Crystal & Space group & Theory & Bulk modulus [GPa] \\
\hline
Cs2YbBr3Cl & Immm & PET-OMat-S (machine-learned potential) & 15 \\
SrHOBr & P6$_3$mc & SevenNet-0 (machine-learned potential) & 32 \\
Pd$_3$Co$_4$ & P3m1 & MACE-MPA-0 (machine-learned potential) & 174 \\
LaYSbBi & R3m & DFT (PBEsol) & 59 \\
MoCo5 & P-62m & DFT (PBEsol) & 270 \\
Ni$_6$Au$_4$PdMn & Pmm2 & MACE-MPA-0 (machine-learned potential) & 155 \\
ordered Cd$_{0.2}$Hg$_{0.8}$S$_{0.2}$Se$_{0.8}$ & I$\bar{4}$m2 & PET-OMat-S (machine-learned potential) & 43 \\
Al$_2$Se$_2$Te & Immm & r2SCAN meta-GGA & 53 \\
ordered In$_{0.5}$Ga$_{0.5}$S & C2/c & r2SCAN meta-GGA & 22 \\
Co2PtNiAl2 & P4mm & DFT (PBEsol) & 205 \\
ordered Ti$_3$Te$_{0.5}$Se$_{0.5}$ & Pm$\bar{3}$ & optB88-vdW & 113 \\
NiB & Pnma & PET-OMat-S (machine-learned potential) & 255 \\
Ga$_5$Sb$_3$Se$_3$ & Pmm2 & PET-OMAD-S (machine-learned potential) & 32 \\
AlB$_2$PAs$_2$ & Imm2 & PET-OMat-S+D3(BJ) (machine-learned potential) & 114 \\
Cr$_6$Ti$_7$ & R$\bar{3}$m & PET-OMat-S (machine-learned potential) & 147 \\
BiLaK$_2$Se$_4$ & P2/m & SevenNet-0 (machine-learned potential) & 29 \\